PBEsol run on Co4Mn3Pt (R3m) (remark: doubtful) finished: formation energy from the elements = 0.1 eV per atom
QSGW run on GeO3Sn (R3m) finished: computed direct band gap = 5.199 eV
r2SCAN+D3(BJ) run on SeS2 (P-3m1) finished: average volume per atom = 21 Å3/atom
HSE06 run on Ag4AlAu4 (Cm), (001)-plane biaxial strain: -1% finished: N(E) within ~0.2 eV of EF = 0.243 states/eV per atom, ΔE vs. the undeformed cell = 1.175 meV/atom, mean in-plane normal stress in the tension-positive convention = -0.864 GPa
PBEsol run on Li2InGaSe2Te2 (Aem2) finished: computed Eg = 0.8 eV
HSE06 run on CdKO2Rb (I4mm), (001)-plane biaxial strain: -1.5% finished: computed direct band gap = 2.990 eV, median ħω of optical transitions = 7.941 eV, ΔE vs. the undeformed cell = 1.570 meV/atom, mean in-plane normal stress in the tension-positive convention = -0.617 GPa
PBEsol run on Al5As3Se3 (Pmm2), at 1.5 GPa finished: computed direct band gap = 1.050 eV
PBEsol run on TaW4Mo4 (I4/mmm) finished: softest optical mode frequency at q = 0 (negative if unstable) = 118.1 1/cm
CHGNet 0.3.0 (machine-learned potential) run on WAs (Pnma), on the lattice of WP finished: bulk modulus B = 419 GPa
rev-vdW-DF2 run on Bi4S3Te3 (Cm), +3% biaxial strain in the (0001) plane, other dimensions held (remark: doubtful: it relaxed to a cell whose proportions differ from the given one's by over 8%) finished: me* = 0.28 m0
AM05 run on LiRuPb2O6 (R3) finished: N(E) within ~0.2 eV of EF = 0.391 states/eV per atom, spin polarisation of the electronic states near the Fermi level = 13.76 %, largest local magnetic moment (spin contribution) = 0.657 μ_B
HSE06 run on Al2O7Ti2 (Fd-3m) finished: formation energy from the elements = -2.7 eV per atom
HSE06 run on trititanium aluminide (Ti3Al) (P63/mmc), (10-10)-plane biaxial strain: +1.2% finished: ΔE vs. the undeformed cell = 2.905 meV/atom, mean in-plane normal stress in the tension-positive convention = 2.365 GPa
PBEsol run on FTeY (P63/mmc), +2.4% uniaxial deformation along [11-20] finished: ΔE vs. the undeformed cell = 3.097 meV/atom, uniaxial stress (tension positive) = 1.785 GPa
PBEsol run on CaINSr (P-6m2) finished: average volume per atom = 24 Å3/atom
r2SCAN run on CoMn4Ni3Pd2Pt2 (I4mm) (remark: doubtful: it includes the strain energy of another functional's geometry) finished: formation energy from the elements = -0.2 eV per atom
rev-vdW-DF2 run on Nb2Pt3S6Se4 (P3m1) finished: average volume per atom = 20 Å3/atom
PBEsol run on Hg6SSe2Te3 (Pmm2) finished: density = 7.932 g/cm3, average nearest-neighbor distance ⟨dNN⟩ = 2.673 Å, lattice parameter along the a axis = 4.452 Å, b-axis length = 13.37 Å, unit-cell parameter c = 6.246 Å, Hg-site bond length averaged over the 4 nearest neighbours = 2.723 Å
BEEF-vdW run on NbTa5 (P-3m1) finished: computed Eg = 0.0 eV
EAM (force field) run on Fe2Pd2Ni3 (C2/m), +1.6% biaxial strain in the (001) plane finished: average volume per atom = 13 Å3/atom
HSE06 run on Pb2STe (Cm) finished: average volume per atom = 31 Å3/atom
r2SCAN run on Ba2In4IrPt (Amm2), uniaxial ε_[010] = +2%, ε⊥ = 0 finished: ΔE vs. the undeformed cell = 3.366 meV/atom, uniaxial stress (tension positive) = 2.100 GPa
rev-vdW-DF2 run on ordered In0.75Ga0.25Se0.75S0.25 (R3m), +2.4% [11-20]/[0001] shear strain (remark: doubtful: the gap is so narrow that the bands may be inverted) finished: me* = 0.06 m0
SevenNet-0 (machine-learned potential) run on Mg2Ti3GaO8 (R-3m) finished: elastic modulus C44 = 51.87 GPa, Voigt-Reuss-Hill Poisson ratio ν_VRH = 0.345, vL (polycrystal) = 7.344 km/s, shear sound speed (polycrystalline) = 3.569 km/s, elastic Debye temperature θD = 535.0 K